First-principles data

compound & case & functional & remark & transition level above valence band of amorphous Hf0.5Zr0.5O2 (+2/0) [eV] & transition level below conduction band of amorphous Hf0.5Zr0.5O2 (+2/0) [eV] & transition level above valence band of amorphous SiO2 (+2/0) [eV] & transition level below conduction band of amorphous SiO2 (+2/0) [eV] \\
\hline
an O vacancy near the interface of amorphous Hf0.5Zr0.5O2 on amorphous SiO2 & 0.3 Å into the amorphous Hf0.5Zr0.5O2 from interface 1, at a site bonded to 1 Si + 1 Zr & HSE06 & one site in one model; a lower structure may be missing; this method missed its lab check & 3.26 & 2.05 & 4.04 & 3.43 \\